Simulation summary

crystal; symmetry; case; theory; result
Gd5Ru2O12; C2/m, No. 12; (100) face, top layer 2 Gd, then 2 O; r²SCAN; outer atoms move out from slab middle (Gd) -0.27 Å
LaPdAsO; P4/nmm, No. 129; (100) face, top layer LaPdAsO, then LaPdAsO; r²SCAN; "outer atoms move out from slab middle (La) -0.21 Å; outer atoms move out from slab middle (Pd) -0.20 Å; outer atoms move out from slab middle (As) 0.19 Å; outer atoms move out from slab middle (O) -0.15 Å"
tetragonal barium metatitanate; -; (210) face, top layer half a layer of BaO, then TiO2; r²SCAN; "outer atoms move out from slab middle (Ba) -0.03 Å; outer atoms move out from slab middle (O) 0.01 Å"
Mn3Al2B2; Cmmm, No. 65; (061) face, top layer B, then Mn; r²SCAN; outer atoms move out from slab middle (B) -0.18 Å
YSc2; C2/m, No. 12; (100) face, top layer Y, then Sc; r²SCAN; outer atoms move out from slab middle (Y) -0.02 Å
manganese monoboride; Cmcm, No. 63; (010) face, top layer Mn, then B; r²SCAN; outer atoms move out from slab middle (Mn) 0.10 Å
LuFe2Si2; I4/mmm; (103) surface, ending in Fe over Si; r²SCAN; outer atoms move out from slab middle (Fe) -0.36 Å
HfRhCu2; I4/mmm, No. 139; (112) face, top layer HfRhCu2, then HfRhCu2; r²SCAN; "outer atoms move out from slab middle (Rh) 0.00 Å; outer atoms move out from slab middle (Cu) -0.06 Å; outer atoms move out from slab middle (Hf) -0.07 Å"